First-principles data

Within r2SCAN with spin-orbit coupling in second variation, ThCoGe [P63/mmc] is found to have a magnetic anisotropy energy density K calculated with the r²SCAN functional of -3.68 MJ/m³, a r2SCAN MAE per magnetic atom of -1.37 meV and an orbital moment m_L of the most magnetic atom calculated with r²SCAN of 0.120 μB.
Within r2SCAN, the Sc9Zr4Re23(10-10) surface [P31m] is found to have a surface energy γ of 2.7 J/m2.
LaFeGe2O7 [P3221] was studied in r2SCAN+U, where its calculated minimum direct energy gap equals 3.25 eV.
KTb2I7 [C2/m] was studied in r2SCAN+rVV10 (remark: 4f moments left out), where its magnetization M equals 0.0 Bohr magnetons per atom.
RbW2O6 [Fd-3m] was studied in r2SCAN, where its volume per atom equals 15 Å^3/atom.
Within r2SCAN+rVV10, the Pt2ZnAl(001) surface [P4/mmm] is found to have a surface energy γ of 1.8 J/m2.
Within r2SCAN, GaSi3C3N [Cm] is found to have a density of 4.04 g/cm^3 and a cohesive energy E_c of 5.92 eV/atom.
Within r2SCAN+rVV10, In5Bi2Te [Cm] is found to have an E_f of -0.1 eV/atom.
LaBC7 [Cmcm] was studied in r2SCAN, where its E_f equals -0.1 eV/atom.
Within r2SCAN, Sc6PtCd [F4132] is found to have a density of 5.63 g/cm^3, an energy relative to competing phases of 163 meV per atom, a cohesive energy E_c of 4.19 eV/atom and an electronic DOS g(E_F) of 0.94 per eV per atom.
Zn3TeSe2 [Cc] was studied in r2SCAN+rVV10, where its volume per atom equals 24 Å^3/atom.
RbMn6Ge2 [P4/mmm] was studied in r2SCAN, where its Wulff-averaged surface energy equals 0.62 J/m2, its relative area of the most exposed facet family in the Wulff construction equals 55 %, its flatness of the minimum-surface-energy crystal shape equals 2.99, its degree of elongation of the equilibrium particle shape equals 1, its Wulff shape sphericity Ψ equals 0.76 and its formation energy of a 5 nm nanoparticle equals 0.068 eV/atom.
MgSe2 [Pnnm] was studied in r2SCAN, where its optical dielectric constant calculated with r2SCAN equals 6.32.
Within r2SCAN, NaSc30Se45 [C2/m] is found to have a density of 4.30 g/cm^3, an energy relative to competing phases of 39 meV per atom, a cohesive energy E_c of 5.02 eV/atom and an electronic DOS g(E_F) of 0.17 per eV per atom.
KCo4Al2As2 [P4/mmm] was studied in r2SCAN, where its maximum magnetic moment on an individual atom equals 0.88 μB, its J_s equals 0.00 T, its magnitude of the spin polarisation of the Fermi-level density of states equals 0.00 % and its FM stabilisation energy against the most favourable competing order equals -18 meV per magnetic atom.
TaNbO5 [Pnma] was studied in r2SCAN, where its density equals 4.71 g/cm^3, its energy relative to competing phases equals 42 meV per atom and its cohesive energy E_c equals 7.03 eV/atom.